Calculated properties

formula  symmetry  case  functional  remark  result
A15 Mo3Sn  Pm-3n  Lu substituting for Mo, 1 in 24  PBEsol  -  energy of substitution -0.02 eV
Ti3ZnN  Cmcm  -  HISS  -  average DOS within approximately ±0.4 eV of the Fermi level 0.435 states/eV per atom
Ga₃Co₂Ti₃  #189  (101̄0) facet, 22.8 Å thick film  vdW-DF3-opt2  -  work function Φ 4.32 eV
SnCdO₂  #25  neutral Cd-on-Sn antisite (site 1 of 2), 24-atom supercell, elemental reference states  r2SCAN+D3(BJ)  doubtful: a label or description may not fit the structure that was computed  formation energy E_f 1.33 eV
Hf4S7Se  Cm  sheet, 1 layer  r2SCAN+rVV10  -  CBM depth below vacuum 5.09 eV
HfTiSe2Te2  Cm  sheet, 3 layers  HSE06+D3(BJ)  -  average DOS within approximately ±0.2 eV of the Fermi level 0.116 states/eV per atom
In₂ZnY  #123  neutral Y-on-In antisite, 32-atom simulation cell  r2SCAN  -  average outward relaxation of the first-neighbor shell around the defect 0.047 Å; largest displacement magnitude among host-lattice atoms 0.332 Å
TiBiAl2O6  R3  neutral Li interstitial, 40-atom cell, from the pure elements  PBEsol  -  formation energy E_f 0.78 eV
MnCa₃N₃  #63  neutral N vacancy (6-fold site), 56-atom simulation cell  PBEsol  doubtful: the moment doesn't fit the electron count, so bands are partly filled on this k-mesh  theoretical occupied-unoccupied gap 0.000 eV
Al₅Cu₂Ni₂Co  #99  (110) facet, 8.2 Å thick film  HSE06  doubtful: it includes the strain energy of another functional's geometry  surface energy γ 1.43 J m-2
V2Te3  C2/m  sheet, 1 layer  HSE06+D3(BJ)  -  work function Φ 4.69 eV
Sn₄AuPd₆Cu  #164  substitutional Mg impurity at the Au site, 1-in-4 replacement  BEEF-vdW  -  average DOS within approximately ±0.4 eV of the Fermi level 0.334 states/eV per atom
Ag₆Au₈Pt  #148  (101̄1) facet, 11.7 Å thick film  HSE06  doubtful: it includes the strain energy of another functional's geometry  surface energy γ 0.85 J m-2
CdHg4SSe4  I-4m2  -  Stillinger-Weber (force field)  -  C44 26.15 GPa; Poisson's ratio (Voigt–Reuss–Hill average) 0.323; vL (polycrystal) 3.320 km s⁻¹; polycrystalline transverse sound velocity 1.697 km s⁻¹; θD from the mean sound velocity 187.7 K
AgAu₃Sr₂  #8  (010) facet, 7.1 Å thick film  r2SCAN  -  ⟨dNN⟩ 2.911 Å; vertical distance between the film's topmost and bottommost nuclei 4.937 Å; minimum atomic pair distance r_min 2.730 Å
MoZrS₂Te₂  #156  neutral Zr vacancy, 24-atom simulation cell  r2SCAN-L  -  average DOS within approximately ±0.4 eV of the Fermi level 0.277 states/eV per atom
Hg₂Cd₂SSe₃  #160  substitutional P impurity at the Se site (next to 3 Cd and 1 Hg), 1-in-12 replacement  r2SCAN  -  energy of substitution 1.89 eV
WN2  P6422  (10-11) surface, 11.9 Å film  optB88-vdW  doubtful: it includes the strain energy of another functional's geometry  surface energy γ 1.73 J m-2
Pt₄VS₃Se₇  #8  -  rVV10  -  magnetization M 0.09 μ_B/atom
Sb₂AsS₂  #12  -  r2SCAN+rVV10  -  cell parameter a 10.89 Å; unit-cell edge length b 3.952 Å; c-axis lattice parameter 12.54 Å; lattice angle β of the conventional cell 114.6 °
Y3Mn2Ge7  P2/m  neutral Ge vacancy (site 3 of 4), 24-atom cell, from the pure elements  HSE06  doubtful: it includes the strain energy of another functional's geometry  formation energy E_f -2.73 eV
Cu₄AuPd₂  #63  -  r2SCAN  -  theoretical band-gap energy 0.00 eV
PdPt3Cu2Al2  Fmm2  -  HSE06  -  vL (polycrystal) 4.716 km s⁻¹; polycrystalline transverse sound velocity 2.363 km s⁻¹; θD from the mean sound velocity 329.5 K
Fe₁₁Si₅  #221  substitutional Ag impurity at the Si site (site 1 of 3), 1-in-10 replacement  PBEsol  -  energy of substitution 3.45 eV